SbTeSe4 (C2/m), ordered C2/m structure | r²SCAN+D3(BJ) | density of electronic states g(E) within roughly 0.4 eV on either side of the Fermi level: 0.360 states/eV per atom | energy relative to the C2/c ordering: 0.832 meV/atom
LiZrPdGa (P-43m), on the lattice of LiZrPdAl | r²SCAN+rVV10 | density of electronic states g(E) within roughly 0.4 eV on either side of the Fermi level: 0.265 states/eV per atom
CoScBC (Pm), Pm ordering, 100% unlike pairs | PBEsol | density of electronic states g(E) within roughly 0.4 eV on either side of the Fermi level: 0.633 states/eV per atom | energy relative to the Pmm2 ordering: -39.50 meV/atom
Sn2Ru5Si (I4/mmm) | PBEsol (remark: doubtful) | density of electronic states g(E) within roughly 0.4 eV on either side of the Fermi level: 0.825 states/eV per atom | DOS spin polarization near EF: -7.52 % | shear modulus (VRH average): 50.40 GPa | Hill-averaged Young's modulus: 140.5 GPa | highest zone-center phonon frequency of the computed cell: 307.5 cm⁻¹ | largest on-site spin moment: 0.734 μ_B
Al6CuNi2Pt3 (Cmmm) | LDA (VWN) | density of electronic states g(E) within roughly 0.4 eV on either side of the Fermi level: 0.348 states/eV per atom
HfTi3Sn2 (P-3m1), P-3m1 order with 43% unlike pairs | optB88-vdW | density of electronic states g(E) within roughly 0.4 eV on either side of the Fermi level: 0.929 states/eV per atom
InAuCoSb (P2/m), Pm ordering, 67% unlike pairs | PBEsol | density of electronic states g(E) within roughly 0.4 eV on either side of the Fermi level: 0.560 states/eV per atom | energy relative to the Pmn21 ordering: 14.66 meV/atom
C8H6N2O2Te4 (P-1) | r²SCAN+D4 | density of electronic states g(E) within roughly 0.4 eV on either side of the Fermi level: 0.088 states/eV per atom
SnCo4Nb8Sb3 (Cm), under biaxial strain of -3.6% in the (100) plane, other dimensions fixed | BEEF-vdW | density of electronic states g(E) within roughly 0.4 eV on either side of the Fermi level: 0.895 states/eV per atom
Al3B3Sb4As2 (P3m1) | PBEsol | density of electronic states g(E) within roughly 0.4 eV on either side of the Fermi level: 0.146 states/eV per atom
LaNi3PtAl6 (Amm2), on the lattice of LaNi3PtGa6 | r²SCAN-L | density of electronic states g(E) within roughly 0.4 eV on either side of the Fermi level: 0.427 states/eV per atom
GeSi12C (R3m) | PBEsol | density of electronic states g(E) within roughly 0.4 eV on either side of the Fermi level: 0.074 states/eV per atom
Co3NiSi8 (Cmmm) | LDA | density of electronic states g(E) within roughly 0.4 eV on either side of the Fermi level: 0.285 states/eV per atom
NpGe3 (P4/mmm) | HSE06 | density of electronic states g(E) within roughly 0.4 eV on either side of the Fermi level: 0.388 states/eV per atom | largest on-site spin moment: 3.390 μ_B
InFe2Ti (P4/mmm), parallel spins | LDA | density of electronic states g(E) within roughly 0.4 eV on either side of the Fermi level: 1.133 states/eV per atom | DOS spin polarization near EF: -39.35 % | largest on-site spin moment: 0.466 μ_B
Ni9FeMn2 (P-3m1) | r²SCAN+rVV10 | density of electronic states g(E) within roughly 0.4 eV on either side of the Fermi level: 0.508 states/eV per atom | DOS spin polarization near EF: -35.47 % | largest on-site spin moment: 3.598 μ_B
InMo3O9 (P6mm), uniaxial strain ε = +3.6% along [0001] | vdW-DF-cx | density of electronic states g(E) within roughly 0.4 eV on either side of the Fermi level: 0.323 states/eV per atom | DOS spin polarization near EF: 10.35 % | largest on-site spin moment: 0.148 μ_B
CeAs5 (P21/m), at 4.5 GPa | HSE06 | density of electronic states g(E) within roughly 0.4 eV on either side of the Fermi level: 0.186 states/eV per atom | largest on-site spin moment: 0.961 μ_B
Al8Fe4La (I4/mmm), under biaxial strain of -2.25% in the (001) plane, other dimensions fixed | r²SCAN+rVV10 | density of electronic states g(E) within roughly 0.4 eV on either side of the Fermi level: 0.499 states/eV per atom | DOS spin polarization near EF: -41.84 % | largest on-site spin moment: 1.911 μ_B
SnTiZrHfS8 (P2/m) | LDA | density of electronic states g(E) within roughly 0.4 eV on either side of the Fermi level: 0.143 states/eV per atom
C12H16Cl2AuN4O2 (P-1), pressure: 8 GPa | r²SCAN+D4 (remark: doubtful: the average over energy may be far from the value at the Fermi level itself, and can even change the other way) | density of electronic states g(E) within roughly 0.4 eV on either side of the Fermi level: 0.071 states/eV per atom
Sn3Ge2Si (P3m1) | MS-PBEl | density of electronic states g(E) within roughly 0.4 eV on either side of the Fermi level: 0.130 states/eV per atom
CoV4Se8 (C2/m) | PBEsol | density of electronic states g(E) within roughly 0.4 eV on either side of the Fermi level: 0.757 states/eV per atom | DOS spin polarization near EF: 6.61 % | largest on-site spin moment: 0.405 μ_B
AlIr6Zn5 (Immm), uniaxial strain ε = -2% along [100] | r²SCAN+D3(BJ)-ATM | density of electronic states g(E) within roughly 0.4 eV on either side of the Fermi level: 0.647 states/eV per atom | E(ε) − E(0): 4.910 meV/atom | uniaxial stress (tension positive): -5.785 GPa
RbTaH6 (Cmme), at 2.5 GPa | r²SCAN+D3(BJ) | density of electronic states g(E) within roughly 0.4 eV on either side of the Fermi level: 0.212 states/eV per atom
Al2Cu6CoRu3 (Cm) | HSE06 | density of electronic states g(E) within roughly 0.4 eV on either side of the Fermi level: 0.334 states/eV per atom | DOS spin polarization near EF: -12.79 % | largest on-site spin moment: 2.230 μ_B
Mo3Nb2Se10 (Cm), pressure: 2 GPa | rVV10 (remark: doubtful: the average over energy may be far from the value at the Fermi level itself, and can even change the other way) | density of electronic states g(E) within roughly 0.4 eV on either side of the Fermi level: 0.334 states/eV per atom
Cu3As2O8 (P-1), uniaxial strain ε = -2.25% along [100] | BEEF-vdW (remark: not the ground state) | density of electronic states g(E) within roughly 0.4 eV on either side of the Fermi level: 0.184 states/eV per atom | DOS spin polarization near EF: 13.54 % | largest on-site spin moment: 0.622 μ_B
FePtNi14 (Amm2) | HSE06 | density of electronic states g(E) within roughly 0.4 eV on either side of the Fermi level: 0.279 states/eV per atom | DOS spin polarization near EF: -19.46 % | largest on-site spin moment: 3.352 μ_B
Sn2InFe3 (P6/mmm), pressure: 16 GPa | mTASK | density of electronic states g(E) within roughly 0.4 eV on either side of the Fermi level: 0.347 states/eV per atom | largest on-site spin moment: 2.431 μ_B
ZrTi6C2N5 (Cm), -2% uniaxial strain along [010] | PBEsol | density of electronic states g(E) within roughly 0.4 eV on either side of the Fermi level: 0.334 states/eV per atom | E(ε) − E(0): 7.598 meV/atom | uniaxial stress (tension positive): -12.89 GPa
HfZnLaAs3 (P21/m) | PBEsol | density of electronic states g(E) within roughly 0.4 eV on either side of the Fermi level: 0.152 states/eV per atom